Crystal, Space group, System, Method, Remark, Result
TaNb2Co9, -, "(0001) film, about 12 Å thick (on the ordered crystal's own axes), with Ir for the outermost Co", DFT-HSE06, -, electronic DOS in a window of about ±0.2 eV centered on the Fermi energy 0.410 states/eV per atom
(010) VNi2P3 surface, Pmc2_1, film thickness 8.6 Å, DFT-r2SCAN, -, vacuum work function 4.9 eV
L12 Ir3V, -, "Ti on the vanadium site, substituted fraction x = 1/8", DFT-HSE06, -, electronic DOS in a window of about ±0.4 eV centered on the Fermi energy 0.336 states/eV per atom
Ti4TaC5, I4/m, "Si on the C site (next to 2 Ta and 4 Ti), substituted fraction x = 1/15", PET-MAD-S 1.6 (machine-learned potential), -, substitution energy 3.2 eV
CoFeLaB2, I-4m2, -, DFT-HSE06, -, K0 142 GPa
Zn3Cu2Y, P6/mmm, "Ti on the Y site, substituted fraction x = 1/6", PET-OMat-S (machine-learned potential), -, substitution energy 1.7 eV
TiNbCAs, P-3m1, "neutral Nb-on-As antisite, 32-atom cell", DFT-r2SCAN, -, "avg. 1NN radial relaxation around the defect (+ outward, − inward) 0.084 Å; maximum atomic displacement in the host lattice 0.166 Å"
Mo3W3TaN7, Cm, "Nb on the Mo site (site 1 of 3), substituted fraction x = 1/9", optPBE-vdW, doubtful: it includes the strain energy of another functional's geometry, substitution energy -1.8 eV
(11-20) Mn6CN2 surface, P-31m, film thickness 7.1 Å, DFT-HSE06, -, calculated energy gap 0.0 eV
Ni14FeMn, P4/mmm, -, DFT-PBEsol, -, electronic DOS in a window of about ±0.4 eV centered on the Fermi energy 1.314 states/eV per atom; spin polarization around the Fermi energy -44.35 %; maximum local spin moment 3.060 Bohr magnetons
Mg2Rh, Cmcm, "neutral Mg vacancy (12-fold site), 36-atom cell, Mg-rich", DFT-r2SCAN, -, E_f 0.8 eV
RhSrO6I, P312, -, DFT-PBEsol, -, K0 102 GPa